First-principles data

With r2SCAN+rVV10, we obtain for C12H10AgN3O5 (C2, No. 5) a hole effective mass perpendicular to the ab plane of 2.7 m₀.
With r2SCAN+rVV10, we obtain for Sc(NH3)(NH2)F2 (P21/c) a hole effective mass at 7 degrees from the direction perpendicular to the bc plane of 3.5 m₀, a hole effective mass along the b axis of 13 m₀ and a hole effective mass at 7 degrees from the crystallographic c direction of 42 m₀.
With r2SCAN, we obtain for Zn2Te3O7(TeO3) (Pnma, No. 62) an effective mass of holes in the a direction of 1.6 m₀, a hole effective mass along the b axis of 3.1 m₀ and a hole effective mass along the c axis of 28 m₀.
With r2SCAN, we obtain for Na2Zn3(SeO3)4 (C2/c, No. 15) a hole effective mass m_h* at 6° from [100] of 2.1 m₀, a hole effective mass along the b axis of 5.1 m₀ and a hole effective mass at 6° from the normal to the ab plane of 11 m₀.